{"compound": "α-cristobalite SiO2(101) with 4.9 single silanols per nm²", "system": "band of the symmetric Hf-C stretch of CH bonded to two C and Hf (mixed with the skeletal bend at Hf bonded to five C and three O; one mode per cell) at the reacting site after the step O-Hf(C5H5)(NMe2)(OH)* + H2O → O-Hf(C5H5)(OH)2* + HNMe2 (earlier: HfCp(NMe2)3 binds at O-H and loses NMe2 as HNMe2, then H2O replaces the grafted group's NMe2 with OH, releasing HNMe2), 1.6 nm² cell", "method": "DFT-PBEsol", "remark": "the product may have lower forms", "mean bond length ⟨r⟩ of the stretching bonds [Å]": 2.499}